Simulation summary

W adatom at a close-packed Ta(110) step was studied in transition-state theory on PBEsol (remark: the same calculation in r2SCAN+rVV10 missed its lab check on barriers), where its single-path rate of terrace migration by hopping at 25 °C equals 0.74 s⁻¹, its single-path rate of terrace migration by hopping at 100 °C equals 230 s⁻¹, its single-path rate of terrace migration by hopping at 250 °C equals 160000 s⁻¹ and its single-path rate of terrace migration by hopping at 400 °C equals 6.1e+06 s⁻¹. Within r²SCAN on HSE06 geometries, a Ru substitutional on Al in wurtzite AlN [#186] (charge +2, spin 1/2, about Cs symmetry, nucleus: Al with 4 N at 1.86 to 1.96 Å, 3.18 Å from the atom with the most spin, mean of 2 alike) is found to have a quadrupole coupling constant C$_{Q}$(²⁷Al) of 8.06 MHz and a net spin within the atom's Voronoi cell of 0.009 electrons. Within HSE06 on r²SCAN+rVV10 geometries, HfO$_{2}$ in the polar orthorhombic phase (space group Pca2_1, No. 29) with uncompensated V_O on 3.12% of O sites ((111) film, in-plane strain +2% (biaxial), Hf$_{32}$O$_{62}$ cell, uniform P → −P with polar and spacer layers swapped) (remark: another path to the same state is lower) is found to have a calculated E$_{g}$ (at the transition state) of 2.3 eV. Within r²SCAN ΔSCF, an O atom (neighbours Ga at 1.92 Å (which has 4 O), Zn at 1.96 Å (4 O), Zn at 2.03 Å (3 O), Zn at 2.15 Å (5 O); 2.89 Å from the defect) at an O vacancy (charge 0; the missing O was bonded to 1 Ga and 2 Zn; nearest metals Ga at 1.5 Å, Zn at 1.7 Å, Zn at 2.2 Å, Zn at 3.1 Å and Zn at 3.2 Å) in amorphous In-Ga-Zn-O (In:Ga:Zn = 1:1:4) (remark: not checked against measurements; a learned potential made the glass) is found to have an O 1s XPS binding energy shift vs. the mean over O atoms in the defect-free film of 0.20 eV.